trigonal tellurium, under uniaxial strain of +1.6% in the [11-20] direction
functional: PBEsol+D3
E_strained − E_unstrained: 1.081 meV/atom
longitudinal stress in uniaxial tension (+) or compression (−): 0.592 GPa

VZrCN (P4/mmm, no. 123)
functional: PBE
remark: doubtful
density of electronic states g(E) within roughly 0.2 eV on either side of the Fermi level: 0.650 states/eV per atom
Fermi-surface average of v_F: 4.204 10⁵ m/s